Simulation summary

crystal	space group	theory	result
Y2Ni3CuSi4	P-4m2	r2SCAN meta-GGA	energy of formation -0.81 eV/atom
NaSrNb2O6F	I-4m2	r2SCAN shifted to the HSE06 gap	refractive index at long wavelengths 1.89; electronic permittivity 3.59; refractive index at 589 nm 1.94; birefringence at long wavelengths 0.023; birefringence at 589 nm 0.041; Abbe number 27